WTi2VO8 (space group P2/m)
functional: r2SCAN
calculated bandgap: 0.0 eV